Simulation summary

the gas-phase ligand exchange Ti(CH3)2Cp2 + SiH3N(CH3)2 → Ti(N(CH3)2)(CH3)Cp2 + SiH3CH3 was studied in ωB97X-D3(BJ), where its Ti-N bond length in the first product (bond formed by the reaction) equals 1.95 Å, its MBO(Ti–N) for the new bond in the first product equals 1.01, its partial atomic charge (Hirshfeld) on Ti in product 1 equals 0.35 e, its d(Si–C) of the new bond in the second product equals 1.87 Å, its Si-C Mayer BO (bond formed, product 2) equals 1.10 and its q(Si) (Hirshfeld, second product) equals 0.31 e. gaseous Ti(NHMe)(NMe2)3⁻ (doublet, anion of: tris(dimethylamido)(methylamido)titanium) was studied in ωB97X-D3(BJ), where its central atom–ligand distance d(Ti–N) equals 1.998 Å, its smallest angle between two Ti–N bonds at the same Ti atom equals 107 degrees and its maximum bond angle θ(N-Ti-N) equals 114 degrees. Within ωB97X-D3(BJ), the gas-phase protolysis Ti(NH2)2CpCl + NH3 → Ti(NH2)3Cp + HCl is found to have a Ti-N bond length in the first product (bond formed by the reaction) of 1.90 Å, a MBO(Ti–N) for the new bond in the first product of 1.17, a partial atomic charge (Hirshfeld) on Ti in product 1 of 0.46 e, a d(H–Cl) of the new bond in the second product of 1.28 Å and a H-Cl Mayer BO (bond formed, product 2) of 0.99.